{"formula": "CaH2PbO2Br2", "sg": "Cm, no. 8", "case": "(010) face, 7.8 Å slab", "xc": "r²SCAN", "E_vac − E_CBM [eV]": 2.25}
{"formula": "W2MoN3", "sg": "P-6m2, no. 187", "case": "S_N (next to 6 W), 1 of 12 replaced", "xc": "GGA-PBEsol", "N(E) within ~0.4 eV of EF [states/eV per atom]": 0.528}
{"formula": "NbTa4Mo4", "sg": "Imm2, no. 44", "xc": "HSE", "theoretical band gap [eV]": 0.00}
{"formula": "AcZnPO", "sg": "P4/nmm, no. 129", "case": "(100) face, 6.1 Å slab", "xc": "mBEEF", "ionization potential [eV]": 4.03}
{"formula": "In3Te2", "sg": "R-3m", "xc": "PET-MAD-S 1.6 (machine-learned potential)", "C44 [GPa]": 19.43, "Poisson's ratio from the Hill-averaged bulk and shear moduli": 0.273, "vL (polycrystal) [km/s]": 2.856, "transverse sound velocity vt of the polycrystalline aggregate [km/s]": 1.596, "θD from the mean sound velocity [K]": 169.0}
{"formula": "Cd3ZnS3Te", "sg": "R3m, no. 160", "case": "(11-20) face, 4.1 Å slab", "xc": "r²SCAN", "remark": "doubtful: it includes the strain energy of another functional's geometry", "surface energy γ [J/m2]": 0.75}
{"formula": "Co2PdNiTe6", "sg": "R3", "case": "neutral Co vacancy (next to 1 Pd and 6 Te), 30-atom cell", "xc": "GGA-PBEsol", "N(E) within ~0.4 eV of EF [states/eV per atom]": 0.658}
{"formula": "WMoVSe6", "case": "neutral v_Se (next to 1 V and 2 W) in a sheet, supercell size: 27 atoms", "xc": "BEEF-vdW", "remark": "doubtful", "E_vac − E_CBM [eV]": 5.24}
{"formula": "ZnCr2SnO6", "sg": "R3, no. 146", "case": "neutral V_Cr (site 2 of 2), supercell size: 40 atoms, reference: pure elements", "xc": "r²SCAN", "energy of formation [eV]": 6.62}
{"formula": "Ti2TaSi6", "sg": "C222", "xc": "PET-OMat-S (machine-learned potential)", "volume [Å³ per atom]": 14.3}
{"formula": "MgPd4Sn2", "sg": "R-3m, no. 166", "case": "Pt_Pd (5-fold site), 1 of 16 replaced", "xc": "r²SCAN", "N(E) within ~0.4 eV of EF [states/eV per atom]": 0.441}
{"formula": "BaCaF2", "sg": "R-3m", "case": "(10-10) surface, 5.0 Å film", "xc": "GGA-PBEsol", "surface energy γ [J/m2]": 0.51}